Simulation summary

Q: What does r²SCAN+rVV10 give for tetragonal MnIr(110)/cubic YZn(110)?
A: The W_sep is 3.65 J/m2, the smallest cross-interface atomic separation is 2.55 angstrom and the work function difference (MnIr minus YZn) is 1.15 eV.

Q: What does r²SCAN+rVV10 give for orthorhombic AlGaN₂(100) [wurtzite (11-20)]/cubic MgAl₂O₄(111)?
A: The W_sep is 2.24 J/m2, the smallest cross-interface atomic separation is 1.78 angstrom and the interfacial dipole is 2.10 eV.

Task: estimate the r²SCAN+rVV10 with HSE06 band edges result for Fm-3m MgS(100) on Fm-3m HfO2(111).
Answer: valence band offset ΔEv (positive if lower in HfO₂) 1.81 eV and conduction band offset ΔEc (positive if lower in HfO₂) 0.21 eV

Task: estimate the r²SCAN+rVV10 with HSE06 band edges result for the cubic AlAs(110)/cubic Mg₂Ge(111) heterointerface.
Answer: valence band offset ΔEv (positive if lower in Mg₂Ge) -0.80 eV and conduction band offset ΔEc (positive if lower in Mg₂Ge) 0.76 eV